Simulation summary

| Formula | Symmetry | Case | Theory | Remark | Result |
|---|---|---|---|---|---|
| HfZrCS | R3m | (11-20) surface, 6.7 Å film | r2SCAN+rVV10 | - | electronic density of states near the Fermi level (within about 0.2 eV) 0.427 states/eV per atom |
| Sc<sub>2</sub>O | P-3m1, trigonal | (11-20)-oriented surface, 6.4 Å film | LDA | - | electronic density of states near the Fermi level (within about 0.2 eV) 1.133 states/eV per atom |
| BaMgZnGa<sub>2</sub> | I-4m2, tetragonal | - | PBEsol | - | electronic density of states near the Fermi level (within about 0.2 eV) 0.445 states/eV per atom |
| Zr<sub>2</sub>Ni<sub>4</sub>InGa | P-3m1, trigonal | (11-20)-oriented surface, 10.4 Å film | PBEsol | - | electronic density of states near the Fermi level (within about 0.2 eV) 0.772 states/eV per atom |
| Ti<sub>4</sub>MoN<sub>4</sub> | I4/m, tetragonal | (100)-oriented surface, 6.6 Å film | r²SCAN | - | electronic density of states near the Fermi level (within about 0.2 eV) 0.589 states/eV per atom |
| Co3Ni | Pm-3m | (111) surface, 4.0 Å film | HSE06 | doubtful: the cells may be in different spin or electronic states, so their differences needn't come from the stated change | electronic density of states near the Fermi level (within about 0.2 eV) 0.153 states/eV per atom; spin polarisation near the Fermi level 5.33 %; largest local spin magnetic moment μ<sub>spin</sub> 2.129 Bohr magnetons |
| RhCo4Al5 | P4/mmm | (101) surface, 11.2 Å film | PBEsol | - | electronic density of states near the Fermi level (within about 0.2 eV) 0.564 states/eV per atom; spin polarisation near the Fermi level -12.98 %; largest local spin magnetic moment μ<sub>spin</sub> 1.349 Bohr magnetons |
| Au<sub>3</sub>Ag<sub>2</sub>Sn<sub>2</sub> | C2/m, monoclinic | (100)-oriented surface, 9.9 Å film | PBEsol | doubtful | electronic density of states near the Fermi level (within about 0.2 eV) 0.362 states/eV per atom |